DFT results

crystal & symmetry & case & theory & mean density of states in a window of roughly ±0.2 eV centred on EF [states/eV per atom] \\
\hline
tetragonal palladium zirconium antimonide PdZrSb2 (100) surface & No. 129 & 4.2 Å film & r2SCAN & 0.206 \\
Sc6SiSe3S2 & C2/m & (010) surface, 5.6 Å film & PBEsol & 0.427 \\
NbPd2 & - & (010) film, about 10 Å thick, with Ag for the outermost Pd & PBEsol & 0.787 \\
tetragonal intermetallic Sc5Co4Cu (110) surface & No. 123 & 4.3 Å film & r2SCAN & 1.036 \\